Calculated properties

tetragonal Fr2HgF2Cl2(001) surface (I4/mmm), 8.0 Å film
functional: PBEsol
calculated smallest direct gap: 3.598 eV

CaTlI3, Hg substituting for Tl in a sheet, 1 in 6
functional: PBEsol
net spin moment of the cell: 1 μB
largest spin moment on one atom: 0.341 μB

trigonal Mg3La3PdAu2 (P31m), V_Au^{0}, 54-atom cell, from the pure elements
functional: HSE06
remark: doubtful: it includes the strain energy of another functional's geometry
formation energy: 2.13 eV

rhombohedral SnAsSe3 (R3m), 2D form, 1 layer
functional: rev-vdW-DF2
density of states within about 0.2 eV of the Fermi level: 0.540 states/eV per atom

hexagonal ScOsGe(10-10) surface (P-62m), 6.0 Å film
functional: HSEsol
density of states within about 0.2 eV of the Fermi level: 0.573 states/eV per atom

orthorhombic ordered Hf1.5Zr0.5O (Imma)
functional: r2SCAN
remark: doubtful: the cell and its end members may not have kept one structure
energy of mixing from Zr2O and Hf2O in the P42/mnm structure: 1.375 meV/atom

Bi3Te2S (P-3m1), Mg substituting for Bi (next to 6 Te), 1 in 18
functional: r2SCAN+rVV10
lattice constant a: 4.298 Å
lattice constant c: 23.77 Å
mean distance from the doped site to its 6 nearest neighbours: 2.998 Å
change in volume per atom: -1.226 %

Ta3MoAs3P (Cm)
functional: PBEsol
formation energy: -0.62 eV/atom

monoclinic Ir2Ga (P2/m), Pd_Ir (next to 6 Ga and 7 Ir), 1 in 16
functional: r2SCAN+rVV10
substitution energy: -0.39 eV

hexagonal Zr3In (P63/mmc), Tl_In (site 2 of 2), 1 in 8
functional: r2SCAN+SOC
substitution energy: 0.47 eV

Ta2W3Mo2 (R-3m)
functional: r2SCAN
formation energy: -0.13 eV/atom

Hf2Ti2Se7Te (Pm), sheet, 1 layer
functional: r2SCAN+D3(BJ)
work function: 5.30 eV

hexagonal SrAu2Ga (P63/mmc), Ag_Au, 1 in 16
functional: PBEsol
density of states within about 0.4 eV of the Fermi level: 0.468 states/eV per atom

tetragonal MgHfNi2Bi2(110) surface (I-42d), 4.4 Å film
functional: r2SCAN
ionization energy: 3.99 eV

monoclinic ZrO2 (C2/m)
functional: PBEsol
formation energy: -3.40 eV/atom
measured: ZrO2 (baddeleyite, P21/c): formation enthalpy = -258.2 kcal/mol, or -3.732 eV/atom

HfTiMnRh, (110) slab, about 9 Å thick
functional: PBEsol
lattice constant a: 4.351 Å
lattice constant b: 6.212 Å
mean distance to the nearest neighbour: 2.552 Å
height between the outermost atoms: 6.822 Å